DFT results

We ran r2SCAN+rVV10 on monoclinic stannous monofluorophosphate in #14 and found that its bulk-to-shear modulus ratio is 1.22, its longitudinal sound velocity is 3.62 km/s, its shear-wave speed c_s is 2.26 km/s, its average speed of sound is 2.49 km/s, its Debye temperature is 305 K and its theoretical minimum κ_L is 0.76 W/mK.

We ran r2SCAN+U shifted to the HSE06 gap on Ca2HfVO6 in P21/c and found that its calculated onset–gap separation (E_onset − E_gap) is 0.25 eV, its absorption threshold for vertical transitions at α = 10 μm⁻¹ is 2.89 eV, its direct-transition absorption coefficient α(589 nm) is 0.00 per μm and its photovoltaic efficiency limit of a 0.5 μm film from direct optical transitions is 6.3 %.

We ran r2SCAN+rVV10 on monoclinic CuNiMnTe3 in #11 and found that its DOS(E_F) is 0.44 per eV per atom.

When cubic Mn2RhGe in #216 is calculated with r2SCAN meta-GGA, the optical absorption per unit volume of a small spherical particle in water between 400 and 700 nm is 13 μm²/μm³ and the optical absorption per unit volume of a small spherical particle in water between 700 and 1350 nm is 6.8 μm²/μm³.